Calculations on the etch step (*CH2)SiF2(CH3) + HF(g) + NH3(g) → *CH3 + NH3(g) + SiF3(CH3)(g) (HF breaking the last Si-C back bond, with NH3 as the proton's relay) on α-cristobalite SiO<sub>2</sub>(101) surface with 4.9 single silanols/nm² (periodic slab with a lateral area of 1.63 nm²) with r2SCAN+rVV10 (remark: this method missed its lab check on barriers; a higher saddle may lie on the way; a proton is already shared or passed in the adsorbed state; the saddle covers only a later part of the step) yield an E<sub>act</sub> (adsorbed reactants → TS) of 1.66 eV.
With r2SCAN+rVV10, we obtain for the reaction PH* → P* + H* (decomposition of an adsorbed fragment; the group's H moves to a surface Ge atom that is bonded to its site) bridging neighbouring atoms of two dimers in one row (Ge and Ge) on clean Ge(001)-(2×1) apart from the reaction site (2.56 nm² slab cell) (remark: this method missed its lab check on barriers; other bonds change too; the forward barrier counts from a state in which a bond has already changed; the surface rearranged as it relaxed) an energy barrier measured from the start of the path of 1.33 eV and an E<sub>a</sub>,rev of 0.70 eV.